Simulation summary

Si3Ge (space group P-4m2) in which Te replaces 3.12% of the Ge atoms (3.8×10²⁰ cm⁻³), ordered alloy, periodic array of neutral dopants, at the undoped r2SCAN lattice / r²SCAN (remark: not checked against measurements) / change from spin-orbit coupling in the Fermi level's depth in the band (undoped host with as many electrons in rigid bands) 0.000 eV